{"compound": "Ga2TeSe", "space_group": "P63mc", "method": "LDA", "volume per atom [Å^3/atom]": 26}
{"compound": "InAg2CuBa", "space_group": "#107", "system": "+3% [001] uniaxial strain, lateral dimensions fixed", "method": "PBEsol", "DOS near EF (about ±0.2 eV) [states/eV per atom]": 0.515, "E_strain [meV atom⁻¹]": 4.251, "uniaxial stress (tension positive) [GPa]": 1.972}
{"compound": "MoSrAsO2", "space_group": "#123", "method": "PET-OMAD-S (machine-learned potential)", "remark": "without LO-TO splitting", "ω_max(Γ) [cm⁻¹]": 431}
{"compound": "AuSrP", "space_group": "#187", "method": "HSE06", "DOS near EF (about ±0.2 eV) [states/eV per atom]": 0.085}
{"compound": "InHgPS", "space_group": "#160", "method": "RPA@r²SCAN", "formation energy from the elements [eV atom⁻¹]": -0.3}
{"compound": "PdCaO3", "space_group": "#194", "system": "pressure: 12 GPa", "method": "HSE06", "volume change [%]": -9.082}
{"compound": "Co3Ni7", "space_group": "Amm2", "system": "+2% uniaxial strain along [100]", "method": "rMS-RPBEl", "net spin moment [μB/atom]": 1.0}
{"compound": "MnCa2N3", "space_group": "#2", "method": "PBEsol", "volume per atom [Å^3/atom]": 13}
{"compound": "Cd2Sn2S3Se", "space_group": "#25", "method": "r2SCAN", "calculated Eg (direct) [eV]": 0.743}
{"compound": "Fe3Ni", "space_group": "Immm", "system": "at 2 GPa", "method": "PBEsol", "volume per atom [Å^3/atom]": 11}
{"compound": "RhKSe2", "space_group": "#166", "system": "+2% uniaxial deformation along [0001]", "method": "HSE06", "calculated Eg (direct) [eV]": 2.015, "E_strain [meV atom⁻¹]": 1.649, "uniaxial stress (tension positive) [GPa]": 1.224}
{"compound": "CsGeBiI6", "space_group": "#149", "method": "AM05", "calculated Eg (direct) [eV]": 2.474}
{"compound": "Sn2Te3", "space_group": "#166", "system": "+3.6% equibiaxial strain in (0001)", "method": "LDA", "remark": "doubtful", "E_strain [meV atom⁻¹]": 7.913}
{"compound": "MnTa3O8", "space_group": "#8", "method": "PET-OMat-S (machine-learned potential)", "remark": "not the ground state; without LO-TO splitting", "ω_max(Γ) [cm⁻¹]": 891}
{"compound": "Nb3Sb2", "space_group": "R-3m", "method": "r2SCAN", "volume per atom [Å^3/atom]": 21}
{"compound": "TiScNO2", "space_group": "#74", "method": "r2SCAN", "volume per atom [Å^3/atom]": 11}
{"compound": "C2H6Cd", "space_group": "#14", "method": "LDA", "remark": "doubtful", "mh* (harmonic average over directions) [m_0]": 1.711}
{"compound": "TlHgAsSe", "space_group": "#160", "method": "PET-OMAD-S (machine-learned potential)", "single-crystal elastic constant C44 [GPa]": 15.86, "ν (Hill average)": 0.334, "polycrystalline longitudinal sound velocity [km s⁻¹]": 3.035, "aggregate shear-wave velocity VS [km s⁻¹]": 1.517, "Debye characteristic temperature from elastic data [K]": 163.7}
{"compound": "AlGaIn2Sb2As2", "space_group": "#8", "system": "-0.8% uniaxial deformation along [001]", "method": "r2SCAN", "a-axis length [Å]": 14.39, "unit-cell parameter b [Å]": 4.340, "c [Å]": 7.432, "D_calc [g/cm^3]": 5.232, "mean distance to the closest neighbouring atom [Å]": 2.560, "shortest center-to-vertex distance in the Al coordination polyhedron [Å]": 2.453}
{"compound": "Sn3SeTe5", "space_group": "#156", "method": "rev-vdW-DF2", "DOS near EF (about ±0.2 eV) [states/eV per atom]": 0.602}
{"compound": "ZnMoF6", "space_group": "R-3", "method": "AM05", "largest single-site spin moment (m_max) [μB]": 1.549}
{"compound": "Hg2Cd2Se3Te", "space_group": "#156", "method": "HSE06", "calculated band gap Eg [eV]": 0.2}
{"compound": "LuBaTe2Cl", "space_group": "#123", "method": "r2SCAN", "effective mass of electrons [m_0]": 0.27}
{"compound": "BiIn2Cu3", "space_group": "#38", "method": "vdW-DF-C09", "DOS near EF (about ±0.2 eV) [states/eV per atom]": 0.339}
{"compound": "In3La6PSe2", "space_group": "#12", "method": "PBEsol", "remark": "without LO-TO splitting", "ω_max(Γ) [cm⁻¹]": 308}
{"compound": "NiPt2Ta", "space_group": "#139", "method": "r2SCAN", "DOS near EF (about ±0.2 eV) [states/eV per atom]": 0.402, "average vF [10⁵ m/s]": 5.047, "shear modulus (VRH average) [GPa]": 121.3, "VRH-averaged elastic modulus E [GPa]": 317.4, "ΔE (vs. Pmmn phase) [meV atom⁻¹]": 12.09, "ν (Hill average)": 0.308}
{"compound": "CTe2", "space_group": "Cmce", "method": "rVV10", "volume per atom [Å^3/atom]": 33}
{"compound": "AlGa4CuTe8", "space_group": "#111", "system": "+3% [001] uniaxial strain, lateral dimensions fixed", "method": "Hartree-Fock", "median ħω of optical transitions [eV]": 10.39}
{"compound": "rock-salt TaC", "space_group": "Fm-3m", "system": "-2.4% biaxial strain in the (111) plane", "method": "HSE06", "DOS near EF (about ±0.2 eV) [states/eV per atom]": 0.247, "average vF [10⁵ m/s]": 11.94, "E_strain [meV atom⁻¹]": 28.56, "avg. in-plane stress (+ = tension) [GPa]": -17.89}
{"compound": "epsilon-SnCu3", "space_group": "#59", "system": "shear strain of +3.6% between the [100] and [010] directions", "method": "r2SCAN", "DOS near EF (about ±0.2 eV) [states/eV per atom]": 0.257, "E_strain [meV atom⁻¹]": 3.684, "shear stress [GPa]": 2.258}
{"compound": "L12 Co3Ti", "system": "+0.8% uniaxial deformation along [111]", "method": "PBEsol", "a-axis length [Å]": 3.558, "D_calc [g/cm^3]": 8.280, "mean distance to the closest neighbouring atom [Å]": 2.508, "shortest center-to-vertex distance in the Ti coordination polyhedron [Å]": 2.508, "longest Ti bond length in the first coordination shell [Å]": 2.524, "mean transverse normal strain [%]": -0.188, "lab value": "unstrained Co3Ti (cubic, Pm-3m): a = 3.614 Å"}
{"compound": "Ga2BPAs2", "space_group": "#44", "system": "+2% equibiaxial strain in (001)", "method": "LDA", "remark": "doubtful: the gap is so narrow that the bands may be inverted", "mh* (harmonic average over directions) [m_0]": 0.169}